Crystal	Symmetry	Theory	Electron effective mass m* [m_e]
Cs6IBr5	C2/m, #12	r²SCAN+rVV10	0.38
ZnNiTiO4	Imma	r²SCAN+U	1.30
Li2MnHfS4	P2/m, #10	r²SCAN	0.54
C4H4BrCsN2O3	P21/c	r²SCAN+rVV10	11.00
NaRh(CO3)2	R-3, #148	r²SCAN	6.70
Sr2SBr2	P-3m1	r²SCAN+rVV10	0.62
C22H24CoN4O8	P-1, #2	r²SCAN+rVV10	12.00
Gd2(C2O4)(HPO3)2·4H2O	P-1, #2	r²SCAN	18.00
C5H9FN2O3	P212121, #19	r²SCAN+rVV10	2.50
SrCrIrO6	P312, #149	r²SCAN	3.30
BaSn2S3	C2/c, #15	r²SCAN+rVV10	0.35
Sr2Zn3(PO4)2(TeO3)2	P21/c	r²SCAN	1.50
K2NpTe3	C2/m, #12	r²SCAN+rVV10	14.00
PtS2	R-3m, #166	r²SCAN+rVV10	0.51
B2TeO5	C2/c	r²SCAN+rVV10	3.00
TlHgAuS2	P2/c, #13	r²SCAN+rVV10	0.33
C9H10N2O	P-1, #2	r²SCAN+rVV10	6.40
BaIn2P2	P21/c, #14	r²SCAN+rVV10	0.53
Na2SrCeO4	P2/m	r²SCAN	28.00
Y4Al2O9	P21/c	r²SCAN	0.51
Sn2SeS3	P-1	r²SCAN+rVV10	0.40
RbLiUBr5	C2/c	r²SCAN+U	4.30
Rb2Li3Br5	C2/m	r²SCAN+rVV10	0.37
Na3Ca2MoO6	C2/m, #12	r²SCAN+U	9.20
PdGaF5	Immm, #71	r²SCAN	7.30
K2In2Te3	C2/m, #12	r²SCAN+rVV10	0.25
Cs2GaH5	I4mm, #107	r²SCAN	0.93
NaNpCl6	C2/m, #12	r²SCAN+rVV10	8.30
CsUO3Br	P21/m	r²SCAN+rVV10	21.00
Cs3RbTl2H6	P-3m1, #164	r²SCAN+rVV10	0.39
β-quartz GeO2	-	r²SCAN	0.41
Ba2ZnB2S6	C2/m, #12	r²SCAN	0.69